{"compound": "monoclinic ZrO2", "space_group": "P21/c, no. 14", "system": "pair made of a Ti dopant on a Zr site and a La dopant on a Zr site, charge 0, spin 1/2, about C1 symmetry, nucleus: O with 1 Ti at 1.89 Å, 1 Zr at 2.14 Å, 1 O at 2.16 Å and 1 La at 2.50 Å, 2.16 Å from the atom with the most spin", "method": "r2SCAN on HSE06 geometries", "remark": "a lower, rearranged state exists", "quadrupole coupling eQVzz/h of ¹⁷O [MHz]": -4.56, "net spin on the atom (in its Voronoi cell) [electrons]": 0.324}
{"compound": "adsorbed H2 on the Si-terminated tetragonal-phase WSi2(112) slab with a preadsorbed CH coverage of 4.8 nm⁻²", "system": "1.24 nm² cell", "method": "RPBE//rev-vdW-DF2", "remark": "the same calculation in rev-vdW-DF2 missed its lab check on clean surfaces; the surface itself rearranges", "adsorption energy (negative if bound) [eV]": 0.03, "change in adsorption energy from the clean surface (positive if weaker) [eV]": 0.01}